hybrid DFT (HSE06) gives near-interface oxygen vacancy in a-HfO$_{2}$/a-InGaZn$_{4}$O$_{7}$ (mixed Ga/In/Zn coordination (1/1/2), 6.6 Å inside a-InGaZn$_{4}$O$_{7}$ from interface 2) (remark: one site in one model; shallow levels aren't counted; a lower structure may be missing) a stable charge across the gap of amorphous InGaZn4O7 of 2 e.
TASK predicts that near-interface oxygen vacancy in a-Al$_{2}$O$_{3}$/a-InGaZn$_{4}$O$_{7}$ (d = 1.3 Å from interface 2 into a-Al$_{2}$O$_{3}$, first shell 2 Al / 1 In) (remark: one site in one model; shallow levels aren't counted; includes a wider rearrangement of the stack; a lower structure may be missing) has a stable charge across the gap of amorphous InGaZn4O7 of 2 e.